DFT results

At the PET-OMAD-S (machine-learned potential) level, ordered Mg$_{0.25}$Zn$_{0.75}$ (P6$_{3}$/mmc) (remark: doubtful: the cell and its end members may not have kept one structure) shows an enthalpy of mixing ΔH$_{mix}$ with respect to pure P63/mmc magnesium and P63/mmc zinc of -65.42 meV per atom.